LDA predicts that perovskite LaScO3 ((001) film at -2% biaxial strain, space group P21/m, pseudocubic axes a ≤ b, single domain at 0 K and fixed strain) (remark: not checked against measurements) has a mean static permittivity of 28.1, a static permittivity normal to the film of 32.2, a static permittivity along a of 24.9, a static permittivity along b of 27.4 and a static permittivity along c of 32.2. scalar-relativistic MP2 gives an isolated pair of neutral Ru and Pt atoms (lowest electronic state found, head-on collision, by centre-of-mass energy) (remark: not checked against measurements; lacks spin-orbit coupling, which matters here) a distance of closest approach (at 30 eV) of 1.416 Å and a distance of closest approach (at 100 eV) of 1.183 Å. r²SCAN-D4//ωB97X-D3(BJ) predicts that gaseous Rh(CO)(PF3) (name: carbonyl(trifluorophosphine)rhodium) (remark: not checked against measurements) has a vertical ionization energy of 8.25 eV, an adiabatic ionization energy of 7.69 eV, a vertical electron affinity of 1.57 eV, an adiabatic electron affinity of 2.36 eV and an anion vertical detachment energy of 2.92 eV. PBEsol on r²SCAN+rVV10 geometries gives perovskite SrTiO<sub>3</sub> with 4 Sr replaced by La and 4 Ti by Ga in a supercell of 8 formula units (one SQS realization, zero-stress geometry, s.g. P1, a ≤ b ≤ c in pseudocubic notation) (remark: this method missed its lab check) an optical permittivity along a of 5.44, an optical permittivity along b of 5.43 and an optical permittivity along c of 5.52. r²SCAN gives an O atom (bonded to 3 In and 1 Zn; 3.68 Å from the defect) at interstitial H (charge -1; as a hydroxyl; nearest metals Ga at 2.3 Å, Zn at 2.5 Å, Zn at 2.6 Å, In at 3.0 Å and Zn at 3.1 Å) in a-InGaZnO<sub>4</sub> obtained at a quenching rate of 3 K ps⁻¹ (remark: not checked against measurements; a learned potential made the glass; it may ionize in a larger cell; metals trap two of the electrons, and in HSE06 such forms are almost never as stable as charge +1; without the cell's charged background, about 0.2 eV higher per unit of positive charge; with the core hole its sign may differ) an initial-state O 1s binding-energy shift (relative to its element's mean in the defect-free film) of -0.29 eV and an initial-state O 1s binding-energy shift (relative to the same atom without the defect) of -0.12 eV. r²SCAN predicts that an In atom (neighbours O at 2.08, 2.09, 2.14, 2.15 and 2.46 Å; H at 2.02 Å; nearest metal In at 3.16 Å; 2.02 Å from the defect) at an O vacancy holding one H (charge 0; as H on metal; the missing O was bonded to 3 In; nearest metals In at 2.0 Å, In at 2.3 Å, In at 2.5 Å, In at 3.0 Å and In at 3.5 Å) in a-In–Ga–Zn–O with cation ratio In:Ga:Zn = 3:2:1 (remark: not checked against measurements; a learned potential made the glass; it may ionize in a larger cell; this method's Ga and In couplings were 30 to 70% too small in two measured radicals; the isotropic part lacks core polarization; this form is never the stable one in HSE06) has an isotropic ¹¹⁵In hyperfine coupling of 222 MHz, a principal ¹¹⁵In hyperfine value (smallest in size) of 203 MHz, a principal ¹¹⁵In hyperfine value (middle in size) of 205 MHz and a principal ¹¹⁵In hyperfine value (largest in size) of 259 MHz. GGA-PBEsol predicts that the band of the antisymmetric deformation of SiH3 bonded to Si (2 modes per cell) at the reacting site before the step SiH3* → SiH* + H2(g) (at two bonded surface atoms (Si-SiH3 and Si-H)) on H/Si(110) (H-capped everywhere but the reacting site) (cell area 1.3 nm²) (remark: not checked against measurements; rough, from few k-points) has an infrared intensity (per cell, summed over both in-plane directions) of 120 km/mol. LAK predicts that F on O's site in a stack of amorphous HfO<sub>2</sub> between Ru(0001) electrodes (3.0 Å from the electrode's outer plane at interface 1, in the amorphous HfO2, at a site bonded to 3 Hf + 1 Ru, 10.5×10¹³ per cm²) (remark: one site in one model; the defect moves or rebonds away from this site; includes another atom's leaving its site) has a number of Bader electrons that the electrode gains from the defect of 0.37 and a Bader charge of the F atom of -0.82 e. r²SCAN-D4//ωB97X-D3(BJ) predicts that the gas-phase reaction HN(CH3)2 + Si(OCH3)(OSiH3)3 → Si(OH)(OSiH3)3 + N(CH3)3 (second reactant: a molecular model of a methoxy group; surface modeled: silica) (remark: not checked against measurements) has a reaction enthalpy at 298 K of -39.6 kJ/mol. r²SCAN ΔSCF on r²SCAN+rVV10 geometries predicts that an O atom (in CO2; bonded to C; accepting an H bond from O) of reacted CO2 (turned into CHO3 (with OH from the slab, on Hf)) on amorphous HfO<sub>2</sub> bearing 6.7 OH groups per square nanometer (areal coverage of 0.84 per square nanometer) (remark: not checked against measurements; one small patch, and a learned potential made the glass; other products may be lower) has a core-level O 1s binding-energy shift (relative to O bonded to C in gaseous CO2) of -5.55 eV, an initial-state part of the O 1s shift (relative to O bonded to C in gaseous CO2) of -3.39 eV and a final-state (screening) part of the O 1s shift (relative to O bonded to C in gaseous CO2) of -2.16 eV. ωB97M-V//ωB97X-D3(BJ) gives the gas-phase reaction MoCl5 + SiF(OSiH3)3 → MoCl4F + SiCl(OSiH3)3 (second reactant: a molecular model of a fluoride; surface modeled: silica) (remark: not checked against measurements) an activation enthalpy at 298 K (from separated reactants, doublet path) of 73.8 kJ/mol. HSE06-D3(BJ)//r²SCAN+rVV10 predicts that the etch step (*N)2(*NH)HfF + HF(g) → (*N)2HfF2···*NH2 (HF adding across the Hf-N back bond (to *NH); Hf in place of the reacting Si atom; the site also has a dative bond to *NH) on (0001)-oriented β-Si<sub>3</sub>N<sub>4</sub> covered by NH<sub>2</sub> and NH species at respective areal densities of 6.0 and 6.0 per nm² (1.50 nm² surface cell) has a calculated gap of the thin slab with its surface states (before the step) of 4.33 eV, a highest occupied level of the slab (before the step, relative to vacuum) of -5.16 eV, a lowest unoccupied level of the slab (before the step, relative to vacuum) of -0.83 eV, a calculated gap of the thin slab with its surface states (at the transition state) of 4.43 eV and a calculated gap of the thin slab with its surface states (with the products adsorbed) of 4.52 eV. ωB97X-D3(BJ) gives gaseous AlH2(OMe)⁺ (doublet, cation of: dihydrido(methoxo)aluminium) a Hirshfeld charge on the Al atom of 0.77 e, a Hirshfeld charge on each lone H on the central Al of -0.08 e, a Hirshfeld charge on the methoxo ligand of 0.39 e, a Hirshfeld spin population on the Al atom of 0.02, a Hirshfeld spin population on each lone H on the central Al of 0.04 and a Hirshfeld spin population on the methoxo ligand of 0.90. PBE0-D3(BJ) gives the gas-phase reaction SnH3(NiPr2) → SnH2 + HNiPr2 a magnitude of the transition state's imaginary frequency of 1315 cm-1, a Sn-H distance in the transition state (breaking bond) of 1.769 Å, a Sn-N distance in the transition state (breaking bond) of 2.175 Å and a N-H distance in the transition state (forming bond) of 1.638 Å. PBE0-D3(BJ)//ωB97X-D3(BJ) predicts that the gas-phase ion-pair formation e⁻ + PH(SiH3) → PH⁻ + SiH3⁺ + e⁻ (remark: not checked against measurements) has a thermochemical threshold energy at 0 K of 10.08 eV. rev-vdW-DF2 on r²SCAN+rVV10 geometries predicts that the reaction Si-C + HF → Si-F + H-C of one molecule with one Si-C bond in hydrogenated amorphous silicon carbonitride (SiCN:H) with 21% H (modelled as Si46N32C26H28) (at one 1.91 Å bond picked as typical, with the attacked Si bonded to 2 N and 2 C, and the leaving C to 1 H and 3 Si at angles of 97°, 112° and 127° to the bond) (remark: the same calculation in r2SCAN+rVV10 missed its lab check on reaction energies; the glass is a bond-switching model; this glass's gap and easiest reactions may be those of defects) has a reaction energy (from the free gas and the empty glass, negative if favourable) of 0.66 eV. r²SCAN gives an O atom (bonded to 3 In and 1 Ga; 3.77 Å from the defect) at interstitial H (charge +1; as a hydroxyl; nearest metals Ga at 2.4 Å, Ga at 2.4 Å, In at 2.9 Å, In at 3.1 Å and Ga at 3.1 Å) in a-In–Ga–Zn–O with cation ratio In:Ga:Zn = 2:2:1 (remark: not checked against measurements; a learned potential made the glass; without the cell's charged background, about 0.2 eV higher per unit of positive charge; with the core hole its sign may differ) an initial-state O 1s binding-energy shift (relative to its element's mean in the defect-free film) of 0.01 eV and an initial-state O 1s binding-energy shift (relative to the same atom without the defect) of 0.10 eV. GGA-PBEsol gives ZnCdPt<sub>2</sub> (P4/mmm) (remark: not checked against measurements) a product ρλ of resistivity and mean free path (constant mean free path, along a) of 12.7 ×10⁻¹⁶ Ω m², a product ρλ of resistivity and mean free path (constant mean free path, along c) of 9.41 ×10⁻¹⁶ Ω m² and a product ρλ of resistivity and mean free path (constant mean free path, averaged over directions) of 11.4 ×10⁻¹⁶ Ω m². ωB97M-V without VV10//ωB97X-D3(BJ) gives gaseous PtCl2 (name: platinum dichloride) a dipole moment of 0.00 D. r²SCAN on r²SCAN+rVV10 geometries predicts that the reaction Si-O + H2O → Si-OH + H-O of one molecule with one Si-O bond in a-Hf<sub>2</sub>Si<sub>2</sub>O<sub>5</sub>N<sub>2</sub> (Si–O scission at a site chosen as representative, 1.59 Å bond, target Si bound to 4 O, leaving-group O shared by 1 Si and 1 Hf with a bridging angle of 129°) (remark: barely checked against measurements; a learned potential made the glass; other bonds change too; probably about 0.2 eV too low, to judge by coupled cluster on molecules; the search is unsure in glasses with a metal; includes the molecule's move from another atom, where it may react more easily; the attacked bond doesn't fully break) has an activation barrier (from the molecule's lowest state beside the bond) of 1.41 eV. r²SCAN+rVV10 predicts that B1-phase GaN with Si occupying 12.5% of the cation sites and 4.17% of the cation sites vacant for charge compensation (zero pressure, one Ga<sub>40</sub>Si<sub>6</sub>N<sub>48</sub> SQS) has an effective coordination number of Ga of 5.7, a mean bond length of Ga of 2.087 Å, an effective coordination number of Si of 5.6, a mean bond length of Si of 1.918 Å, an effective coordination number of N of 5.4 and a mean bond length of N of 2.056 Å. GGA-PBEsol predicts that B-doped wurtzite AlN with B on 8.33% of cation sites ((0001) layer under equibiaxial strain of 0%, one Al<sub>44</sub>B<sub>4</sub>N<sub>48</sub> special quasi-random cell, domain-wall-free polarity inversion through the h-BN-like layered structure) has a spontaneous polarization (half the charge switched along c) of 137.7 μC/cm². optB88-vdW//rev-vdW-DF2 gives loss of one H atom from adsorbed SiH<sub>2</sub>Cl to the surface, forming SiHCl* and H*, on Si-terminated Mo<sub>5</sub>Si<sub>3</sub>(110) (remark: the same calculation in rev-vdW-DF2 missed its lab check) an activation barrier from the adsorbed reactant of 0.76 eV. r²SCAN predicts that an H atom (of a hydroxyl; nearest O at 0.980 and 1.88 Å; its O has Ga at 2.06 Å (which has 5 O), In at 2.12 Å (5 O), Zn at 2.21 Å (4 O)) at interstitial H (charge -1; as a hydroxyl; nearest metals In at 2.5 Å, Zn at 2.6 Å, Ga at 2.6 Å, In at 2.6 Å and In at 3.0 Å) in a-In–Ga–Zn–O with cation ratio In:Ga:Zn = 2:1:1 (remark: such values missed their lab check, which had only other elements; a learned potential made the glass; it may ionize in a larger cell; metals trap two of the electrons, and in HSE06 such forms are almost never as stable as charge +1; includes a lasting rearrangement of the glass) has a quadrupole coupling C_Q of ²H of 0.250 MHz and a field-gradient asymmetry η of 0.01.